Calculated properties

With rev-vdW-DF2, we obtain for the breakup of surface-bound Mo(C$_6$H$_6$)$_2$ into adsorbed Mo(C$_6$H$_6$) and C$_6$H$_6$ fragments on the (110) face of molybdenum already carrying 4.6 NH per square nanometer (slab cell with a surface area of 1.75 nm²) (remark: this method missed its lab check on clean surfaces' barriers; any barrier to entering the layer is left out; the saddle is mainly another motion than the bond's breaking) an apparent activation barrier, referenced to the gas-phase reactant of -0.28 eV.
Calculations on the reaction SiCl3N(CH3)2* → N(CH3)2* + SiCl3* on Si-terminated tetragonal MoSi2(112) with RPBE//rev-vdW-DF2 (remark: a lower path, on which other bonds change too, may exist; only an estimate, as no saddle converged) yield an apparent activation barrier, referenced to the gas-phase reactant of 1.30 eV.
With RPBE//rev-vdW-DF2, we obtain for Ru(PF$_3$)$_5$* dissociation into Ru(PF$_3$)$_4$* and PF$_3$* on N-precovered Ru(0001) (3.8 N/nm²) (slab cell with a surface area of 1.59 nm²) (remark: the barrier may be too high, as the path starts above the reactants' lowest state; further bonds break past the saddle) an apparent activation barrier, referenced to the gas-phase reactant of 3.09 eV.
With RPBE//rev-vdW-DF2, we obtain for the reaction Al(C2H5)2(EtCp)* → Al(C2H5)(EtCp)* + C2H5* on Al/Ni-terminated NiAl(110) (remark: the path may not begin at the reactant's pose) an apparent activation barrier, referenced to the gas-phase reactant of 0.74 eV.
With r2SCAN+rVV10//rev-vdW-DF2, we obtain for Al(Me-amd)I2(ads) → AlI$_2$(ads) + Me-amd(ads) on CoAl(110) (Al/Co-terminated) (Me-amd: N,N'-dimethylacetamidinate) (remark: the same calculation in rev-vdW-DF2 missed its lab check; the energy of spin polarization is rev-vdW-DF2's; close to its periodic image, so may depend on the cell's size; only an estimate, as no saddle converged; the slab's lower magnetic state isn't used; further bonds break past the saddle) an apparent activation barrier, referenced to the gas-phase reactant of -1.01 eV.
Calculations on TiN(100), N/Ti-terminated: cyclo[CH$_2$CH$_2$CH$_2$CH$_2$CH$_2$CH$_2$]* → cyclo[CH$_2$CH$_2$CH$_2$CH$_2$CH$_2$CH]* + H* with RPBE//rev-vdW-DF2 yield an apparent activation barrier, referenced to the gas-phase reactant of 2.21 eV.
Calculations on the reaction Hdmap* → dmap* + H* on Cu(111) (Hdmap: 1-dimethylamino-2-propanol, dmap: 1-dimethylamino-2-propoxide) with RPBE//rev-vdW-DF2 yield an apparent activation barrier, referenced to the gas-phase reactant of 1.82 eV.
With r2SCAN+rVV10//rev-vdW-DF2, we obtain for the reaction Al(C2H5)3* → Al(C2H5)2* + C2H5* on Al-terminated θ-CuAl2(001) precovered with 1.1 dmap per nm² (1.83 nm² cell, dmap: 1-dimethylamino-2-propoxide) (remark: the same calculation in rev-vdW-DF2 missed its lab check on clean surfaces' barriers; the saddle has no imaginary mode on a rigid slab; the saddle is mainly another motion than the bond's breaking) an apparent activation barrier, referenced to the gas-phase reactant of -1.14 eV.
Calculations on the reaction SiCl2I2* → SiClI2* + Cl* on Si/Ti-terminated C54-TiSi2(131) (axes a < b < c) with optB88-vdW//rev-vdW-DF2 (remark: the same calculation in rev-vdW-DF2 missed its lab check; it probably has a faster way to split) yield an apparent activation barrier, referenced to the gas-phase reactant of -2.63 eV.
Calculations on the reaction H2O2* → 2 OH* on Rh(111) precovered with 6.0 CH3C per nm² (1.01 nm² cell) with RPBE//rev-vdW-DF2 (remark: any barrier to entering the layer is left out) yield an apparent activation barrier, referenced to the gas-phase reactant of 0.28 eV.
With RPBE//rev-vdW-DF2, we obtain for formation of cyclo[C(CH$_3$)CH$_2$CH$_2$CHCH]* and H* from cyclo[C(CH$_3$)CH$_2$CH$_2$CH$_2$CH]* on the Ir(111) facet an apparent activation barrier, referenced to the gas-phase reactant of 0.76 eV.
Calculations on the reaction Ni(Me-amd)2* → Ni(Me-amd)* + Me-amd* on Ni-terminated δ-Ni2Si(100) (axes b < a < c) precovered with 6.4 CH3 per nm² (1.57 nm² cell, Me-amd: N,N'-dimethylacetamidinate) with RPBE//rev-vdW-DF2 (remark: the barrier may be too high, as the path starts above the reactants' lowest state; the saddle has no imaginary mode on a rigid slab; the surface itself rearranges; the layer rearranges into a higher form than its reference, and a lower one may exist; DFT didn't follow the whole path; the saddle is mainly another motion than the bond's breaking) yield an apparent activation barrier, referenced to the gas-phase reactant of 2.36 eV.